DFT results

compound	case	theory	remark	result	measured
GaAs0.9375P0.0625/In0.625Ga0.375As0.25P0.75 on GaAs0.9375P0.0625(001)	-	HSE06 + SOC	-	electron barrier from the first layer into the second -0.134 eV; hole barrier from the first layer into the second 0.185 eV; calculated first layer's gap 1.385 eV; calculated second layer's gap 1.435 eV	-
cubic LaP(100)/rock-salt NdN(100) heterointerface	-	r2SCAN+rVV10 with HSE06 band edges	4f levels left out	valence offset (film less substrate) 0.55 eV; conduction offset (film less substrate) 0.13 eV	-
NbNi3/diamond(100)	-	r2SCAN with HSE06 band edges	this method failed its lab check	electron barrier 4.17 eV; hole barrier 1.12 eV	-
largely disordered AlBe on amorphous ZrO2 with 2 O/nm² between them	-	r2SCAN with HSE06 band edges	a learned potential made the glass; doubtful	hole barrier 4.318 eV	-
trigonal Si3N4(10-10)/perovskite YScO3(001) heterointerface	-	r2SCAN+rVV10 with HSE06 band edges	-	valence offset (film less substrate) 1.83 eV; conduction offset (film less substrate) 1.67 eV	-
TiAl2 on ZnO(10-10)	-	r2SCAN with HSE06 band edges	this method failed its lab check	electron barrier -0.38 eV; hole barrier 2.88 eV	-
Os/β-Ga2O3(100)	-	r2SCAN meta-GGA	-	interface energy 3.62 J/m²	-
α-BaCu2S2(001)/tetragonal InGaAs2(100) [zincblende (110)] heterointerface	-	r2SCAN+rVV10 with HSE06 band edges	-	valence offset (film less substrate) -0.27 eV; conduction offset (film less substrate) 1.20 eV	-
Pnma NiSi(001) on Fd-3m C(100)	-	r2SCAN+rVV10 with HSE06 band edges	this method failed a lab check: a barrier's change between two metals on one substrate	electron barrier 4.46 eV; hole barrier 0.84 eV	-
Cu in an interstitial site at the interface between NiSi(101) and the Si(111) substrate	1.95×10¹⁴ cm⁻²	r2SCAN meta-GGA	another sort of site lies lower; a lone dopant may differ; an idealized interface; this method failed its lab check	electron barrier 0.49 eV; hole barrier 0.29 eV	-
β-TeO3(11-20)/tetragonal BaO2(110) heterointerface	-	r2SCAN+rVV10 with HSE06 band edges	-	valence offset (film less substrate) -0.82 eV; conduction offset (film less substrate) -1.53 eV	-
Tb/GaAs(110)	-	r2SCAN with HSE06 band edges	this method failed a lab check: a barrier's change between two contacts on one III–V crystal; this method failed a lab check: a barrier's change between two nitrides or other such compounds on Si or Ge; 4f levels left out	electron barrier 0.46 eV; hole barrier 0.76 eV	Tb on GaAs: Schottky barrier for electrons = 0.75 eV (film, 1e+16 carriers per cm³, MOCVD-grown GaAs, metal deposited in UHV, I-V)
hexagonal CrSb(10-10) on cubic CrN(100)	-	r2SCAN+rVV10	-	shortest distance across 2.20 Å; interface dipole 1.14 eV	-
P63mc AlN(10-10) on Fm-3m HfN(100)	-	r2SCAN+rVV10	an idealized interface; this method failed its lab check	inverse interface capacitance with relaxed ions -1.2 m²/F; added equivalent oxide thickness with relaxed ions -0.4 Å	-
Ho/AlGaAs2(001)	-	r2SCAN meta-GGA	-	interface energy -2.85 J/m²	-
NaTaO3(120) (orthorhombic perovskite type)–K(110) interface	-	r2SCAN+rVV10	this method failed a lab check: a work of adhesion's change between two substrates	work of separation 0.62 J/m²; work of adhesion (at most twice the metal's surface energy) 0.26 J/m²; contact angle 0 degrees	-
L10 MnPt(001) on orthorhombic Bi2TeO5(100)	-	r2SCAN+rVV10 with HSE06 band edges	this method failed a lab check: a barrier's change between two metals on one substrate	electron barrier 1.76 eV; hole barrier 1.33 eV	-
crystalline NbTaN2 gate on ZrO2, with 7 O/nm² at the interface	-	r2SCAN meta-GGA	a learned potential made the glass; this method failed its lab check	effective work function 5.122 eV	-
phosphorus replacing silicon at the interface between PdSi(001) and Si(111)	1.3×10¹⁴ cm⁻²	r2SCAN meta-GGA	a nearly equal site gives another shift; an idealized interface; this method failed its lab check	electron barrier 0.57 eV; hole barrier 0.21 eV	-
Im-3m Ta(100) on P-62m SrP(10-10)	-	r2SCAN+rVV10	-	shortest distance across 2.43 Å; interface dipole 1.61 eV	-
orthorhombic Sb2S3(100)/sulvanite-type Cu3VSe4(110) heterointerface	-	r2SCAN+rVV10 with HSE06 band edges	-	valence offset (film less substrate) -1.18 eV; conduction offset (film less substrate) -1.10 eV	-
crystalline Mo3ZrC4 gate on ZrO2	-	r2SCAN meta-GGA	a learned potential made the glass	work function of the parted electrode 3.563 eV; unrelaxed work of separation 1.586 J/m²	-
Pm-3m LaAlO3(100) on Fdd2 Ag2O3(010)	-	r2SCAN+rVV10 with HSE06 band edges	-	valence offset (film less substrate) 0.38 eV; conduction offset (film less substrate) 3.54 eV	-
orthorhombic Fe3Al2Si4(021) on cubic NaF(100)	-	r2SCAN+rVV10	-	shortest distance across 1.79 Å; interface dipole 2.21 eV	-